DFT results

According to HSE06, the lanthanum–nitrogen complex (La_{Zr}–N_{O}) in monoclinic zirconium dioxide (charge -1, spin 1/2, on the O site with 4 Zr at a mean 2.21 Å, about C1 symmetry, nucleus: Zr with 6 O at 2.06 to 2.26 Å and 1 N at 2.28 Å, 2.28 Å from the atom with the most spin) (remark: this charge is never the stable one; the isotropic part lacks core polarization) has a ⁹¹Zr anisotropic hyperfine coupling constant b (A∥ = a + 2b) of 0.76 MHz.
At the HSE06 level, the aluminum–nitrogen complex (Al_{Hf}–N_{O}) in HZO (Pc) (polar orthorhombic phase, Hf and Zr in alternate (001) planes, charge -1, spin 1/2, on the O site with 2 Hf and 1 Zr at a mean 2.11 Å, about C1 symmetry, nucleus: Zr with 6 O at 2.01 to 2.34 Å and 1 N at 2.25 Å, 2.25 Å from the atom with the most spin) (remark: this charge is never the stable one; the isotropic part lacks core polarization) shows a ⁹¹Zr anisotropic hyperfine coupling constant b (A∥ = a + 2b) of -0.97 MHz.